Simulation summary

substrate-free ultrathin HfO$_{2}$ film (polar orthorhombic Pmn21 parent phase, (101) orientation, 6 cation layers), indexed on a 3.4 × 5.1 × 3.8 Å cell, 1×2 cell, with 1 × (O²⁻ added on the positive face and O²⁻ taken off on the negative face) per 52 Å² cell by PBEsol on r2SCAN+rVV10 geometries (remark: not checked against measurements; includes the effect of the field from its faces' net charge; it may have no barrier to the lower form; only metastable) -> excess energy per surface area (mean of both faces, relative to the crystal) 1.800 J/m², energy relative to the bulk monoclinic (P21/c) phase 604.4 meV per cation
a free-standing (112) film of 5 cation layers cut from tetragonal (P42/nmc) Hf0.5Zr0.5O2, indexed on a 3.6 × 3.6 × 5.2 Å cell, Hf and Zr in alternate planes, bare by one-shot HSE06 on r2SCAN+rVV10 orbitals and geometries (remark: not checked against measurements; the film left that phase as it relaxed, and what it became depends on the search) -> excess energy per surface area (mean of both faces, relative to the crystal) 1.525 J/m², energy relative to the bulk monoclinic (P21/c) phase 824.1 meV per cation